Computed values

Q: What does HSE06 hybrid DFT give for F-for-O substitution in the TiN(001)/a-HfO2/TiN(001) stack (8.5 angstrom from the electrode's outer atomic plane at interface no. 1, inside non-crystalline HfO2, bonding partners 3 Hf, 8.6×10¹³ per square centimetre) (remark: one site in one model; not checked against measurements)?
A: The formation energy at the Fermi energy of the electrode, using F2 and O2 molecules as chemical potential references is 0.64 eV.